{"formula": "Pt6SiGe2", "sg": "P-6", "xc": "DFT (PBEsol)", "remark": "doubtful: the cell and its end members may not have kept one structure", "excess enthalpy over a mechanical mixture of P-62m Pt2Ge and P-62m Pt2Si [meV/atom]": 4.842}